{"formula": "monoclinic HfO2(-111) hydroxylated to 2.3 OH/nm² at terminal sites and 2.3 OH/nm² at bridging sites", "case": "reaction O-H* + MoO2Cl2 → O-MoO2Cl* + HCl at a full inhibitor layer of butanethiol (bound by BuSH + OH* → C4H9S* + H2O; 3.8 per nm²), 1.31 nm² slab cell, gas phase at 10 Pa", "xc": "transition-state theory on r2SCAN+rVV10", "remark": "not checked against measurements; from a constrained structure, not a true saddle; the inhibitors move aside, over an unknown barrier; the products lie above the transition state; the separated products may be too high; with estimated vibrations", "base-10 logarithm of the per-site net rate in s⁻¹ at 250 °C, assuming no competing reactions": -5.8, "base-10 logarithm of the per-site net rate in s⁻¹ at 400 °C, assuming no competing reactions": -4.2, "base-10 logarithm of the per-site net rate in s⁻¹ at 550 °C, assuming no competing reactions": -3.1}